Computed values

compound  system  functional  remark  result
the aqueous oxidation of the Si-H bond of SiH2(GeH3)-H (a cluster model of SiGe) by HO2⁻  3 further explicit waters, etchant at 1 mol/L, multistep oxidation  r2SCAN-D4/SMD//B3LYP-D4  this method missed its lab check; the change with temperature is unreliable  base-10 logarithm of the per-bond Eyring rate in s⁻¹ at 80 °C and an etchant concentration of 1 mol L⁻¹ 5.9
clean (110) facet of W  reaction Ru(EtCp)2 → Ru(EtCp)* + EtCp* (Ru(EtCp)2 = bis(ethylcyclopentadienyl)ruthenium) at a full inhibitor layer of butylphosphonic acid (bound by BuPO3H2 → PC4H10O3* + ½ H2; 5.4 per nm²), 1.48 nm² surface unit cell, gas-phase pressure of 10 Pa  transition-state theory on rev-vdW-DF2//r2SCAN+rVV10  not checked against measurements; a surface atom is drawn up, over an unknown barrier; from a constrained structure, not a true saddle; its electronic state is in doubt; the final products' energy is unknown; with estimated vibrations  log10 of the site-normalized net reaction rate in s⁻¹ at 150 °C, with competing channels neglected -107.8; log10 of the site-normalized net reaction rate in s⁻¹ at 250 °C, with competing channels neglected -87.5; log10 of the site-normalized net reaction rate in s⁻¹ at 350 °C, with competing channels neglected -73.7
non-crystalline In–Ga–Zn oxide with [In]:[Ga]:[Zn] = 3:1:2  O atom (bonded to 1 In and 2 Ga; 2.23 Å from the defect) at an O vacancy holding two H (charge +2; as one H on metal and a hydroxyl; the missing O was bonded to 4 In; nearest metals In at 2.0 Å, In at 2.2 Å, In at 2.3 Å, In at 2.5 Å and Ga at 3.5 Å)  HSE06 on r2SCAN geometries  such values missed their lab check; a learned potential made the glass; includes a lasting rearrangement of the glass  ¹⁷O quadrupolar coupling constant C_Q 3.97 MHz
the aqueous equilibrium [Ti(OH)4(H2O)2] + C3H6O3 ⇌ [Ti(C3H4O3)(OH)2(H2O)2] + 2 H2O  ligand, in any protonation state: L-lactate  r2SCAN-D4/SMD//B3LYP-D4 with 12 explicit outer waters  not checked against measurements, and ωB97M-V/SMD's mean absolute error on binding constants is 1.8 log units  log10(K_eq) at T = 25 °C 14.0